CsWSbO6 [Ima2] | r2SCAN | DOS effective mass md* of the conduction band: 1.9 m0 | effective density of states in the conduction band at 300 K: 6.5e+19 per cm³ | splitting between the lowest and second-lowest conduction bands: 0.51 eV | mh: 3.7 m0 | hole DOS mass mdh: 6.1 m0 | effective density of states at the valence band edge at 300 K: 3.8e+20 per cm³
AcBaF5 [C2/c] | r2SCAN | DOS effective mass md* of the conduction band: 0.56 m0 | effective density of states in the conduction band at 300 K: 1.1e+19 per cm³ | splitting between the lowest and second-lowest conduction bands: 0.78 eV | mh: 3.1 m0 | hole DOS mass mdh: 4.0 m0 | effective density of states at the valence band edge at 300 K: 2e+20 per cm³
PaBaCsS4 [I4mm] | r2SCAN+rVV10 | DOS effective mass md* of the conduction band: 7.9 m0 | effective density of states in the conduction band at 300 K: 5.6e+20 per cm³ | splitting between the lowest and second-lowest conduction bands: 0.00 eV | mh: 1.0 m0 | hole DOS mass mdh: 1.6 m0 | effective density of states at the valence band edge at 300 K: 5.1e+19 per cm³
Np2CrLi3Se6 [C2/m] | r2SCAN | DOS effective mass md* of the conduction band: 1.6 m0 | effective density of states in the conduction band at 300 K: 5.1e+19 per cm³ | gap to the next-higher conduction band in the same spin channel: 0.12 eV | spin splitting between the conduction band edges: 0.91 eV | mh: 1.4 m0 | hole DOS mass mdh: 1.1 m0